Computed values

Compound & Symmetry & Case & Method & DOS within ~0.2 eV of EF [states/eV per atom] \\
\hline
Y5 Zn1 (110) & P4/mmm, #123 & 10.0 Å film & WC & 1.639 \\
V9 W1 (100) & P21/m, #11 & 14.0 Å film & r2SCAN+SOC & 1.323 \\